Computed values

[PBEsol on HSE06 bands + spin-orbit coupling] B2PSb in R3m, #160, (0001) biaxial strain, ε = +3% (remark: doubtful): hole mobility at 300 K (mean over directions) = 2404 cm²/(V s), hole mobility at 300 K (in the strained plane, on average) = 3070 cm²/(V s), hole mobility at 300 K (normal to the strained plane) = 1074 cm²/(V s)
[PBEsol on HSE06 bands + spin-orbit coupling] ScAlN2 in P4/mmm, #123: hole mobility at 300 K (mean over directions) = 295.4 cm²/(V s), hole mobility at 300 K (in the basal plane) = 387.0 cm²/(V s), hole mobility at 300 K (along the stress) = 387.0 cm²/(V s), hole mobility at 300 K (across the stress, on average) = 249.6 cm²/(V s)